First-principles data

monoclinic AlMoO3(PO4) (#14) | r2SCAN+rVV10 | magnetic moment: 0.00 μB per atom
tetragonal ordered ZnTe0.5Se0.5 (#122) | r2SCAN+rVV10 | magnetic moment: 0.00 μB per atom
cubic TiGeNOF9 (#198) | DFT-r2SCAN | magnetic moment: 0.00 μB per atom
orthorhombic Ba2TaO5 (#62) | DFT-r2SCAN | magnetic moment: 0.00 μB per atom